Computed values

When TaF5* + SiCl3* -> TaF4* + SiCl3F* on Si-terminated TaSi2 (10-12) is calculated with optB88-vdW//rev-vdW-DF2 (remark: this method puts whole depositions too far uphill), the reaction energy with each species adsorbed separately is 0.09 eV.
When the reaction of surface-bound Mo(NH2)I4 with one hydrogen adatom that leaves Mo(NH2)I3 and HI adsorbed on the Mo/N-terminated (001) face of beta-phase Mo2N is calculated with rev-vdW-DF2 (remark: this method puts whole depositions too far uphill; the program warned about an electronic state; close to its periodic image, so may depend on the cell's size), the reaction energy with each species adsorbed separately is 1.04 eV.
When cleavage of fluorine from surface-bound SiF2I2, with SiFI2 and F both staying adsorbed, on NbSi2(10-12) terminated by silicon is calculated with RPBE//rev-vdW-DF2 (remark: not checked against measurements), the reaction energy with each species adsorbed separately is -0.48 eV.
When the surface reaction NH2(ads) + O(ads) → NH(ads) + OH(ads) on Pt(111) is calculated with RPBE//rev-vdW-DF2 (remark: not checked against measurements), the reaction energy with each species adsorbed separately is -0.08 eV.
We ran optB88-vdW//rev-vdW-DF2 on H abstraction from adsorbed SiH2OC(CH3)(CHC(CH3)(O)), giving SiHOC(CH3)(CHC(CH3)(O))* + H*, on Mo(111) (remark: not checked against measurements) and found that its reaction energy with each species adsorbed separately is -0.22 eV.
We ran RPBE//rev-vdW-DF2 on the decomposition of chemisorbed or physisorbed CHCHCH to surface-bound CHCHC and H on Hf/N-terminated HfN(100) (remark: not checked against measurements; the program warned about an electronic state) and found that its reaction energy with each species adsorbed separately is 0.74 eV.
When Ir(CH2CHCH2)* + O* -> Ir* + CH2CH(CH2)O* on iridium(211) is calculated with r²SCAN+rVV10//rev-vdW-DF2 (remark: this method puts whole depositions too far uphill), the reaction energy with each species adsorbed separately is 1.36 eV.
When the reaction [C2H5S]* + Ru(tmm)(CO)3 → [C2H5S]Ru(tmm)(CO)2* + CO (Ru(tmm)(CO)3 = tricarbonyl(trimethylenemethane)ruthenium) at a full inhibitor layer of ethanethiol (bound by EtSH → C2H5S* + ½ H2; 5.0 per nm²), less one molecule per cell, on bare TiN(100) (1.78 nm² cell) is calculated with rev-vdW-DF2//r²SCAN+rVV10 (remark: not checked against measurements; the separated products may be too high), the reaction energy from the separated reactants to the separated products is 0.51 eV.